DFT results

InGaZnO4 (amorphous, quench rate = 270 K/ps), O atom (bonded to 1 In, 1 Ga and 1 Zn; to 1 In, 1 Ga and 2 Zn without the defect; 3.45 Å from the defect) at an O vacancy (charge 0; the missing O was bonded to 1 In, 1 Ga and 1 Zn; nearest metals Zn at 1.3 Å, Ga at 2.0 Å, In at 2.4 Å, Ga at 3.2 Å and Ga at 3.5 Å) by DFT (r2SCAN) (remark: not checked against measurements; a learned potential made the glass; with the core hole its sign may differ) => initial-state ΔBE(O 1s) vs. the O mean in the defect-free film -0.38 eV, O 1s binding energy shift in the initial-state approximation, relative to the same atom without the defect 0.37 eV